{"formula": "tetragonal (P42/nmc) ZrO2 with La on 12.5% of the cation sites, Si on 6.25% of the cation sites and compensating vacancies on 3.12% of the O sites", "case": "stress-free, one quasi-random Zr26La4Si2O62 cell", "xc": "r2SCAN+rVV10", "remark": "not checked against measurements; the tetragonal cell is distorted, and is tetragonal only on average", "Hill-averaged bulk modulus [GPa]": 189, "arithmetic mean of the Voigt and Reuss shear moduli [GPa]": 64}
{"formula": "second transition state in the aqueous cleavage of the Si-Br bond of SiH3-Br by water (helped by HF)", "case": "3 further explicit waters, etchant at 1 mol/L, associative path; at this point: Si-Br breaks and 2 H transfers", "xc": "B3LYP-D4/C-PCM", "Si(central)–Br(leaving) bond length [Å]": 2.922, "absolute value of the imaginary frequency [cm-1]": 388}